HSE06 on r2SCAN geometries run on amorphous In-Ga oxide (In:Ga = 1:5), Ga atom (bonded to 4 O; 3.23 Å from the defect) at interstitial H (charge -1; as a hydroxyl; nearest metals Ga at 2.3 Å, Ga at 2.7 Å, Ga at 2.7 Å, Ga at 2.7 Å and In at 2.8 Å) (remark: such values missed their lab check; a learned potential made the glass; metals trap two of the electrons, and in HSE06 such forms are almost never as stable as charge +1; includes a lasting rearrangement of the glass) finished: quadrupole coupling C_Q of ⁷¹Ga = 14.6 MHz
HSE06 on r2SCAN geometries run on amorphous In-Ga-Zn oxide (In:Ga:Zn = 1:4:1), Ga atom (bonded to 5 O; 3.25 Å from the defect) at interstitial H (charge -1; as H on metal; nearest metals Ga at 1.6 Å, Ga at 1.8 Å, Zn at 2.8 Å, Ga at 3.1 Å and In at 3.2 Å) (remark: such values missed their lab check; a learned potential made the glass; usually not the lowest form at this charge) finished: quadrupole coupling C_Q of ⁷¹Ga = 18.0 MHz
LAK on r2SCAN geometries run on amorphous ternary oxide containing gallium and zinc in a mole ratio of 5 to 1, Ga atom (with a share of the trapped electrons; neighbours O at 1.90, 1.95 and 1.96 Å; nearest metal Ga at 2.57 Å; 1.74 Å from the defect) at an O vacancy holding one H (charge -1; as H on metal; the missing O was bonded to 3 Ga; nearest metals Ga at 1.6 Å, Ga at 1.7 Å, Ga at 2.2 Å, Ga at 3.2 Å and Ga at 3.3 Å) (remark: such values missed their lab check; a learned potential made the glass; metals trap two of the electrons) finished: quadrupole coupling C_Q of ⁷¹Ga = -21.9 MHz, field-gradient asymmetry η = 0.31
HSE06 on r2SCAN geometries run on amorphous ternary oxide containing indium and gallium in a mole ratio of 2 to 1, Ga atom (bonded to 4 O; 3.43 Å from the defect) at interstitial H (charge +1; as a hydroxyl; nearest metals Ga at 2.4 Å, Ga at 2.4 Å, Ga at 2.4 Å, In at 2.8 Å and In at 2.9 Å) (remark: such values missed their lab check; a learned potential made the glass) finished: quadrupole coupling C_Q of ⁷¹Ga = 15.1 MHz
HSE06 on r2SCAN geometries run on amorphous ternary oxide containing indium and gallium in a mole ratio of 1 to 2, Ga atom (bonded to 4 O; 3.95 Å from the defect) at an O vacancy (charge 0; the missing O was bonded to 2 In and 2 Ga; nearest metals Ga at 1.5 Å, In at 1.8 Å, In at 2.2 Å, Ga at 2.5 Å and Ga at 3.7 Å) (remark: such values missed their lab check; a learned potential made the glass; the sign means little, as η is near 1) finished: quadrupole coupling C_Q of ⁷¹Ga = -25.0 MHz
LAK on r2SCAN geometries run on amorphous In-Ga-Zn oxide (In:Ga:Zn = 1:2:1), Ga atom (with a share of the trapped electrons; neighbours O at 1.85, 1.88 and 1.89 Å; nearest metal Ga at 2.47 Å; 1.59 Å from the defect) at an O vacancy (charge 0; the missing O was bonded to 1 In and 2 Ga; nearest metals Ga at 1.6 Å, Ga at 1.6 Å, In at 2.9 Å, Ga at 3.1 Å and Zn at 3.1 Å) (remark: such values missed their lab check; a learned potential made the glass) finished: quadrupole coupling C_Q of ⁷¹Ga = -16.4 MHz, field-gradient asymmetry η = 0.18
HSE06 on r2SCAN geometries run on amorphous ternary oxide containing gallium and zinc in a mole ratio of 1 to 1, Ga atom (bonded to 5 O at 1.86 to 2.08 Å), melt-quench model no. 4, without defects (remark: such values missed their lab check; a learned potential made the glass) finished: quadrupole coupling C_Q of ⁷¹Ga = 7.1 MHz
HSE06 on r2SCAN geometries run on amorphous In-Ga-Zn oxide (In:Ga:Zn = 2:3:1), Ga atom (bonded to 4 O; 3.25 Å from the defect) at an O vacancy with one H 6.0 Å away (charge -1; as H on metal; the missing O was bonded to 1 In and 2 Ga; the metals nearest to the vacant site are In at 2.0 Å, Zn at 2.3 Å, Ga at 2.5 Å, Ga at 3.0 Å and In at 3.1 Å) (remark: such values missed their lab check; a learned potential made the glass; it may ionize in a larger cell; metals trap two of the electrons, and in HSE06 such forms are almost never as stable as charge +1) finished: quadrupole coupling C_Q of ⁷¹Ga = -14.4 MHz
r2SCAN meta-GGA run on amorphous ternary oxide containing gallium and zinc in a mole ratio of 2 to 1, Ga atom (bonded to 4 O; 2.84 Å from the defect) at an O vacancy (charge +2; the missing O was bonded to 3 Ga; nearest metals Ga at 2.1 Å, Ga at 2.1 Å, Ga at 2.6 Å, Ga at 2.8 Å and Zn at 2.9 Å) (remark: such values missed their lab check; a learned potential made the glass) finished: quadrupole coupling C_Q of ⁷¹Ga = -18.5 MHz, field-gradient asymmetry η = 0.84
LAK on r2SCAN geometries run on amorphous Ga2O3 (a-Ga2O3), Ga atom (bonded to 4 O; 2.66 Å from the defect) at an O vacancy holding one H (charge -1; as H on metal; the missing O was bonded to 3 Ga; nearest metals Ga at 2.0 Å, Ga at 2.0 Å, Ga at 2.6 Å, Ga at 2.7 Å and Ga at 3.0 Å) (remark: such values missed their lab check; a learned potential made the glass; metals trap two of the electrons) finished: quadrupole coupling C_Q of ⁷¹Ga = 9.3 MHz
HSE06 on r2SCAN geometries run on amorphous In-Ga oxide (In:Ga = 3:1), Ga atom (bonded to 6 O at 1.93 to 2.15 Å), defect-free, quenched sample 5 (remark: such values missed their lab check; a learned potential made the glass) finished: quadrupole coupling C_Q of ⁷¹Ga = 10.0 MHz